First-principles data

Zn2STe (Cm) by SG4 -> theoretical widest gap near the Fermi level 0.218 eV, theoretical gap between filled and empty levels 0.218 eV [expt.: ZnS0.5Te0.5 (alloy): band gap 2.36 eV]
Cu4La2As3P (Amm2) by MACE-MPA-0 (machine-learned potential) -> shear modulus (Hill average) 29.31 GPa, Young's modulus (Hill average) 78.74 GPa, highest zone-centre vibration of the computed cell 256.7 cm⁻¹, energy of mixing from LaCu2P2 and LaCu2As2 in the I4/mmm structure -6.539 meV/atom, Poisson's ratio (Hill average) 0.343, longitudinal speed of sound in a polycrystal 4.151 km/s